HSE06 run on ScBi2S4 [#166] finished: density of states within about 0.2 eV of the Fermi energy = 0.333 states/eV per atom
LDA run on In2AlAs3 [#139] finished: density of states within about 0.2 eV of the Fermi energy = 0.513 states/eV per atom
HSE06 run on Sr6IrO [#162] finished: density of states within about 0.2 eV of the Fermi energy = 0.578 states/eV per atom, Hill-averaged shear modulus G_H = 6.72 GPa, Young's modulus (Voigt–Reuss–Hill average) = 17.81 GPa, stiffness matrix element C11 = 28.56 GPa, stiffness matrix element C12 = 9.20 GPa, stiffness matrix element C13 = 5.62 GPa
LDA run on Cd3SbBr3 [#221] finished: density of states within about 0.2 eV of the Fermi energy = 0.179 states/eV per atom
r2SCAN+rVV10 run on MgTi3Ir2NiIn2 [#38] finished: density of states within about 0.2 eV of the Fermi energy = 0.446 states/eV per atom
rev-vdW-DF2 run on NbPt2S4Se2 [#12], P = 6 GPa finished: density of states within about 0.2 eV of the Fermi energy = 0.506 states/eV per atom
GFN1-xTB (tight binding) run on ZrS [#129], -1.5% (110) biaxial strain finished: density of states within about 0.2 eV of the Fermi energy = 3.651 states/eV per atom, Fermi-surface average of v_F = 0.829 10⁵ m/s, average in-plane stress (tensile positive) = -2.001 GPa
r2SCAN run on Ir4Au5Ni [#123] finished: density of states within about 0.2 eV of the Fermi energy = 1.024 states/eV per atom, spin polarization around the Fermi energy = -35.49 %, highest spin magnetic moment among all atomic sites = 0.892 μB
r2SCAN+rVV10 run on TaS2 [R-3m], +2% uniaxial strain along [0001] finished: density of states within about 0.2 eV of the Fermi energy = 0.500 states/eV per atom
LDA run on Ni2SSe2 [#166], P = 3 GPa finished: density of states within about 0.2 eV of the Fermi energy = 0.627 states/eV per atom
r2SCAN run on CdSc4Ir2 [R-3m] finished: density of states within about 0.2 eV of the Fermi energy = 0.639 states/eV per atom, Hill-averaged shear modulus G_H = 33.61 GPa, Young's modulus (Voigt–Reuss–Hill average) = 91.89 GPa, stiffness matrix element C11 = 153.0 GPa, stiffness matrix element C12 = 99.94 GPa, stiffness matrix element C13 = 92.56 GPa
HSE06 run on SnSb3 [#166] finished: density of states within about 0.2 eV of the Fermi energy = 0.240 states/eV per atom
LDA run on In4GaSb5 [#166], P = 3 GPa finished: density of states within about 0.2 eV of the Fermi energy = 0.562 states/eV per atom
SOGGA run on Hf3FeIr2 [#123], +2.4% biaxial strain parallel to (001), zero out-of-plane strain (remark: doubtful) finished: density of states within about 0.2 eV of the Fermi energy = 0.666 states/eV per atom
HSE06 run on Os6BSi2 [P-62m], on the lattice of Fe6BSi2 finished: density of states within about 0.2 eV of the Fermi energy = 0.489 states/eV per atom
r2SCAN run on HfCuIr2Co2Al2 [#115], +3% (001) biaxial strain finished: density of states within about 0.2 eV of the Fermi energy = 0.361 states/eV per atom, average in-plane stress (tensile positive) = 8.679 GPa
r2SCAN+rVV10 run on Sn2GeTe6 [R-3] (remark: doubtful) finished: density of states within about 0.2 eV of the Fermi energy = 0.493 states/eV per atom
HSE06 run on AlSb [#8] (remark: doubtful) finished: density of states within about 0.2 eV of the Fermi energy = 0.262 states/eV per atom
r2SCAN run on Nb2Co3Cu [R-3m], -2% biaxial strain in the (10-10) plane finished: density of states within about 0.2 eV of the Fermi energy = 1.167 states/eV per atom, strain energy E_s = 14.37 meV atom⁻¹, average in-plane stress (tensile positive) = -9.381 GPa
SG4 run on Pd6Pt [C2/m] finished: density of states within about 0.2 eV of the Fermi energy = 2.067 states/eV per atom
PBEsol run on MnCo2Zn3 [#65], +0.5% (001) biaxial strain finished: density of states within about 0.2 eV of the Fermi energy = 0.873 states/eV per atom, spin polarization around the Fermi energy = -57.58 %, highest spin magnetic moment among all atomic sites = 2.916 μB, strain energy E_s = 0.318 meV atom⁻¹, average in-plane stress (tensile positive) = 0.752 GPa
AM05 run on CoPtNiSi3 [#25] finished: density of states within about 0.2 eV of the Fermi energy = 0.548 states/eV per atom
vdW-DF3-opt2 run on LaPtGeN [#129] finished: density of states within about 0.2 eV of the Fermi energy = 0.369 states/eV per atom
r2SCAN run on CdPtSn [#216], in the unit cell of MgPtSn finished: density of states within about 0.2 eV of the Fermi energy = 0.365 states/eV per atom, Fermi-surface average of v_F = 11.53 10⁵ m/s, Hill-averaged shear modulus G_H = 27.33 GPa, Young's modulus (Voigt–Reuss–Hill average) = 76.71 GPa, stiffness matrix element C11 = 166.7 GPa, stiffness matrix element C12 = 115.3 GPa